Bi1 O2 (P42/mnm, tetragonal); r2SCAN; real permittivity ε′ at 633 nm: 2.9; imaginary part of the dielectric function at 633 nm: 0.68
Al1 Tc2 (I4/mmm, tetragonal); r2SCAN; real permittivity ε′ at 633 nm: 17; imaginary part of the dielectric function at 633 nm: 30
Sr3Pd4Ga2 (C2/m); r2SCAN; real permittivity ε′ at 633 nm: -6.5; imaginary part of the dielectric function at 633 nm: 8.0
Cu3 Pd1 Zn4 (I4/mmm, tetragonal); r2SCAN; real permittivity ε′ at 633 nm: -16; imaginary part of the dielectric function at 633 nm: 3.4
Al1 Au2 Nb2 (Cmmm, orthorhombic); r2SCAN; real permittivity ε′ at 633 nm: 4.7; imaginary part of the dielectric function at 633 nm: 21
Mg6Pd2Sn (Immm); r2SCAN; real permittivity ε′ at 633 nm: -18; imaginary part of the dielectric function at 633 nm: 18
Hf1 Pt1 Zr1 (P4/mmm, tetragonal); r2SCAN; real permittivity ε′ at 633 nm: -0.41; imaginary part of the dielectric function at 633 nm: 31
Ge2 Ir1 Sr2 (C2/m, monoclinic); r2SCAN; real permittivity ε′ at 633 nm: 3.1; imaginary part of the dielectric function at 633 nm: 11
Ge1 Rh1 Sr1 (P213, cubic); r2SCAN; real permittivity ε′ at 633 nm: -1.6; imaginary part of the dielectric function at 633 nm: 18
Au2 In4 Pr1 (Pnma, orthorhombic); r2SCAN; real permittivity ε′ at 633 nm: -2.0; imaginary part of the dielectric function at 633 nm: 33
Pd8Al2Ge (Immm); r2SCAN; real permittivity ε′ at 633 nm: -7.7; imaginary part of the dielectric function at 633 nm: 20
SrAu2GaGe (P4/nmm); r2SCAN; real permittivity ε′ at 633 nm: -0.17; imaginary part of the dielectric function at 633 nm: 17